First-principles data

According to the study of a defect (r²SCAN, against HSE06's band edges), a Co_{Fe} center in monoclinic FeSbSe (space group P2_1/c, monoclinic) has a defect formation energy for a midgap Fermi level, minimized over the allowed atomic chemical potentials of -0.19 eV.
According to HSE06, orthorhombic ScOI (space group Pmmn, orthorhombic) has a theoretical bandgap energy of 3.13 eV.
At the r²SCANh level, WSi15C16 (space group I-43m) shows a mean atomic volume of 10.5 Å³/atom.
According to the study of a defect (r²SCAN, against HSE06's band edges), a Cu_{i} center in monoclinic Zn2CaSrAs3 (space group C2/m, monoclinic) has a defect formation energy for a midgap Fermi level, minimized over the allowed atomic chemical potentials of 1.06 eV and an interstitial E_f at EF = Eg/2 (elemental chemical potential) of 0.83 eV.
At the HSE06 level, cubic NbTi7Pb8O24 (space group Pm-3m, cubic) (remark: with spin-orbit coupling) shows an energy above the convex hull of competing phases of 82 meV/atom.
According to r2SCAN, tetragonal CuLiO (space group I4/mmm, tetragonal) has a theoretical Eg (direct) of 2.07 eV.
At the DD-RSH-CAM with spin-orbit coupling level, monoclinic Be2MgSe3 (space group Cc, monoclinic) shows a theoretical bandgap energy of 3.99 eV.
At the r2SCAN level, a neutral V_{O} center in monoclinic SnNiLa2O6 (space group P2_1/c, monoclinic) (in the oxygen-rich limit) shows a ΔEf of 4.71 eV.
According to r2SCAN, cubic SnRh2Ca (space group Fm-3m, cubic) has a D_calc of 8.67 g cm⁻³, an energy above the convex hull of competing phases of 30 meV/atom, an atomization energy per atom of 4.63 eV per atom and a Fermi-level density of states of 0.30 per eV per atom.
At the PBEsol level, α-AuTi shows an E_form of -0.47 eV per atom.
At the r²SCANh level, InGa15As12P4 (space group R3m) shows a theoretical Eg (with SOC) of 1.61 eV, a D_calc of 5.09 g cm⁻³ and an energy above the convex hull of competing phases of 13 meV/atom.
According to r2SCAN, tetragonal NiBiO4 (space group I4_1md, tetragonal) has an incompressibility of 151 GPa.
At the r²SCAN+U level, tetragonal LiBa4CuO10C2 (space group I-42m, tetragonal) shows a theoretical bandgap energy of 1.34 eV.
At the r2SCAN level, orthorhombic InNaS2 (space group Pna2_1, orthorhombic) shows an incompressibility of 34 GPa.
According to r2SCAN, tetragonal Nb4ScC4 (space group I4/m, tetragonal) has an E_form of -0.74 eV per atom.
According to r2SCAN, LaNi4Rh (space group Cmmm) has a largest site-resolved magnetic moment of 0.62 Bohr magnetons, a magnetisation μ0M of 0.29 T, an absolute spin polarisation at the Fermi level of 51 % and an energy gain of the FM state over the most stable alternative spin configuration of 7 meV per magnetic atom.